Calculated properties

a-HfO2 with an OH site density of 6.7 sites/nm², reaction O-[C3H9Si]* + HfI4 → O-HfI3* + [C3H9Si]I at a full inhibitor layer of (dimethylamino)trimethylsilane (bound by SiMe3(NMe2) + H* → SiC3H9* + C2H7N; 2.5 per nm²), lateral cell area 1.19 nm², under 10 Pa of gas
functional: transition-state theory on ωB97M-V//r²SCAN+rVV10
remark: not checked against measurements; one patch of a glass that a learned potential made; with estimated vibrations
base-10 logarithm of the per-site net rate in s⁻¹ at 150 °C, assuming no competing reactions: -15.1
base-10 logarithm of the per-site net rate in s⁻¹ at 250 °C, assuming no competing reactions: -10.1
base-10 logarithm of the per-site net rate in s⁻¹ at 350 °C, assuming no competing reactions: -8.6